DFT results

Task: estimate the r2SCAN meta-GGA result for N substituting for P (site 1 of 4) in Ga5AlP6 (Pmm2) (1 in 12).
Answer: unit-cell parameter a 3.798 Å, lattice constant b 11.42 Å, c 5.344 Å, average distance from the impurity site to the 4 nearest atoms 2.021 Å and change in average atomic volume -4.907 %